Simulation summary

## Al2ZnGeN4 (I-42m), holes
r2SCAN+SOC results
Seebeck coefficient at 900 K (doping 1e+18 per cm³): 850 μV/K
Seebeck coefficient at 900 K (doping 1e+19 per cm³): 652 μV/K
Seebeck coefficient at 900 K (doping 1e+20 per cm³): 454 μV/K
Seebeck coefficient at 900 K (doping 1e+21 per cm³): 262 μV/K

## SnMgTm (I4/mmm), holes
r2SCAN+SOC results
remark: The undoped crystal's own electrons and holes change the coefficient by 10 μV/K or more up to 10²⁰ per cm³ at 300 K, up to 10²¹ at 600 K and up to 10²¹ at 900 K, and the second set's often at heavier doping and lower temperature too. Those values hang on the overlap, and on giving electrons and holes the same relaxation time. r2SCAN can close a real gap. In the DFT code and without spin-orbit coupling, HSE06 gives these bands no gap
Seebeck coefficient at 900 K (doping 1e+18 per cm³): 3 μV/K
Seebeck coefficient at 900 K (doping 1e+19 per cm³): 3 μV/K
Seebeck coefficient at 900 K (doping 1e+20 per cm³): 4 μV/K
Seebeck coefficient at 900 K (doping 1e+21 per cm³): 7 μV/K

## calcium-ferrite-type Ga2CaO4, electron carriers
HSE06+SOC results
Seebeck coefficient at 900 K (doping 1e+18 per cm³): -491 μV/K
Seebeck coefficient at 900 K (doping 1e+19 per cm³): -295 μV/K
Seebeck coefficient at 900 K (doping 1e+20 per cm³): -123 μV/K

## Ba3AsN (C2/m), electron carriers
r2SCAN+SOC results
Seebeck coefficient at 900 K (doping 1e+18 per cm³): -659 μV/K
Seebeck coefficient at 900 K (doping 1e+19 per cm³): -464 μV/K
Seebeck coefficient at 900 K (doping 1e+20 per cm³): -276 μV/K
Seebeck coefficient at 900 K (doping 1e+21 per cm³): -128 μV/K

## FeSe2 (Pa-3), electron carriers
r2SCAN+SOC results
remark: The undoped crystal's own electrons and holes change the coefficient by 10 μV/K or more up to 10¹⁹ per cm³ at 600 K and up to 10¹⁹ at 900 K, and the second set's often at heavier doping and lower temperature too. Those values hang on the gap, and on giving electrons and holes the same relaxation time. r2SCAN usually makes a gap too narrow. HSE06 gives these bands a gap of 1.55 eV
Seebeck coefficient at 900 K (doping 1e+18 per cm³): -203 μV/K
Seebeck coefficient at 900 K (doping 1e+19 per cm³): -198 μV/K
Seebeck coefficient at 900 K (doping 1e+20 per cm³): -135 μV/K

## TmCuSn (P63/mmc), electrons
hybrid DFT (HSE06) results
Seebeck coefficient at 900 K (doping 1e+18 per cm³): -7 μV/K
Seebeck coefficient at 900 K (doping 1e+19 per cm³): -7 μV/K
Seebeck coefficient at 900 K (doping 1e+20 per cm³): -7 μV/K
Seebeck coefficient at 900 K (doping 1e+21 per cm³): -7 μV/K

## Ta3LaO9 (C2/m), electron carriers
HSE06+SOC results
Seebeck coefficient at 900 K (doping 1e+18 per cm³): -638 μV/K
Seebeck coefficient at 900 K (doping 1e+19 per cm³): -441 μV/K
Seebeck coefficient at 900 K (doping 1e+20 per cm³): -247 μV/K
Seebeck coefficient at 900 K (doping 1e+21 per cm³): -82 μV/K

## wurtzite GaP (P63mc), electrons
r2SCAN+SOC results
Seebeck coefficient at 900 K (doping 1e+18 per cm³): -748 μV/K
Seebeck coefficient at 900 K (doping 1e+19 per cm³): -550 μV/K
Seebeck coefficient at 900 K (doping 1e+20 per cm³): -353 μV/K
Seebeck coefficient at 900 K (doping 1e+21 per cm³): -162 μV/K

## double perovskite NbLuSr2O6, electron carriers
r2SCAN+SOC results
Seebeck coefficient at 900 K (doping 1e+18 per cm³): -775 μV/K
Seebeck coefficient at 900 K (doping 1e+19 per cm³): -577 μV/K
Seebeck coefficient at 900 K (doping 1e+20 per cm³): -380 μV/K
Seebeck coefficient at 900 K (doping 1e+21 per cm³): -191 μV/K

## Sn2CaO5 (P-1), holes
r2SCAN+SOC results
Seebeck coefficient at 900 K (doping 1e+18 per cm³): 845 μV/K
Seebeck coefficient at 900 K (doping 1e+19 per cm³): 646 μV/K
Seebeck coefficient at 900 K (doping 1e+20 per cm³): 448 μV/K
Seebeck coefficient at 900 K (doping 1e+21 per cm³): 250 μV/K

## ordered W0.75Mo0.25Te1.5Se0.5 (P3m1), electron carriers
r2SCAN+SOC results
remark: The undoped crystal's own electrons and holes change the coefficient by 10 μV/K or more up to 10¹⁸ per cm³ at 300 K, up to 10¹⁹ at 600 K and up to 10²⁰ at 900 K, and the second set's often at heavier doping and lower temperature too. Those values hang on the gap, and on giving electrons and holes the same relaxation time. r2SCAN usually makes a gap too narrow. HSE06 gives these bands a gap of 0.30 eV
Seebeck coefficient at 900 K (doping 1e+18 per cm³): -53 μV/K
Seebeck coefficient at 900 K (doping 1e+19 per cm³): -75 μV/K
Seebeck coefficient at 900 K (doping 1e+20 per cm³): -126 μV/K

## SrGa2O7B2 (R32), electron carriers
HSE06+SOC results
Seebeck coefficient at 900 K (doping 1e+18 per cm³): -560 μV/K
Seebeck coefficient at 900 K (doping 1e+19 per cm³): -362 μV/K
Seebeck coefficient at 900 K (doping 1e+20 per cm³): -176 μV/K

## BaSrTi2O6 (P4/mmm), holes
HSE06+SOC results
Seebeck coefficient at 900 K (doping 1e+18 per cm³): 847 μV/K
Seebeck coefficient at 900 K (doping 1e+19 per cm³): 649 μV/K
Seebeck coefficient at 900 K (doping 1e+20 per cm³): 451 μV/K
Seebeck coefficient at 900 K (doping 1e+21 per cm³): 254 μV/K

## TeO2 (Fdd2), holes
HSE06+SOC results
Seebeck coefficient at 900 K (doping 1e+18 per cm³): 830 μV/K
Seebeck coefficient at 900 K (doping 1e+19 per cm³): 632 μV/K
Seebeck coefficient at 900 K (doping 1e+20 per cm³): 434 μV/K
Seebeck coefficient at 900 K (doping 1e+21 per cm³): 235 μV/K

## GaMgAg2F7 (Imma), holes
HSE06+SOC results
remark: The holes are so heavy that they may hop rather than move in bands, which the calculation assumes
Seebeck coefficient at 900 K (doping 1e+18 per cm³): 877 μV/K
Seebeck coefficient at 900 K (doping 1e+19 per cm³): 679 μV/K
Seebeck coefficient at 900 K (doping 1e+20 per cm³): 480 μV/K
Seebeck coefficient at 900 K (doping 1e+21 per cm³): 280 μV/K

## CaSeF6 (R-3), holes
r2SCAN+SOC results
Seebeck coefficient at 900 K (doping 1e+18 per cm³): 819 μV/K
Seebeck coefficient at 900 K (doping 1e+19 per cm³): 621 μV/K
Seebeck coefficient at 900 K (doping 1e+20 per cm³): 422 μV/K
Seebeck coefficient at 900 K (doping 1e+21 per cm³): 222 μV/K